Within DFT-HSE06, a neutral Ge vacancy (next to 1 Ge and 3 Si) in Ge4Si3C3 (Cm) (30-atom cell) is found to have a calculated gap between the highest occupied and lowest unoccupied levels of 0.000 eV.
Within DFT-PBEsol, Os<sub>2</sub>Si<sub>2</sub>Yb (#139) is found to have a density of states N(E) averaged over approximately E<sub>F</sub> ± 0.4 eV of 0.501 states/eV per atom.
Within rVV10, PdS<sub>6</sub>Ta<sub>2</sub> (#12) is found to have a formation energy of -0.95 eV/atom.
Al<sub>3</sub>GaS<sub>4</sub>Se<sub>2</sub> (#8) was studied in DFT-PBEsol, where its formation energy equals -0.89 eV/atom.